First-principles data

Calculations on a Li_i-Ca_Ga pair in monoclinic gallium sesquioxide (charge 0, on the Ga site with 6 O at 1.94 to 2.07 Å, atom: Ca with 6 O at 2.16 to 2.33 Å, part of the defect) with HSE06 ΔSCF on r²SCAN geometries (remark: such values missed their lab check, which had only other elements) yield a Ca 2p XPS chemical shift vs. Ca on the Ga site (q = -1) of 0.47 eV.
With HSE06 ΔSCF on r²SCAN geometries, we obtain for Ca on Al's site next to S on N's site in wurtzite AlN (P63mc) (charge 0, atom: Ca with 4 N at 2.17 to 2.52 Å and 1 S at 2.47 Å, part of the defect) (remark: such values missed their lab check, which had only other elements) a Ca 2p XPS chemical shift vs. Ca on the Al site (q = -1) of 0.25 eV.
Calculations on a Zr_Hf-Ca_Hf pair in m-hafnium(IV) oxide (charge -2, atom: Ca with 7 O at 2.20 to 2.40 Å, part of the defect) with HSE06 ΔSCF on r²SCAN geometries (remark: such values missed their lab check, which had only other elements) yield a Ca 2p XPS chemical shift vs. Ca on the Hf site (q = -2) of 0.03 eV.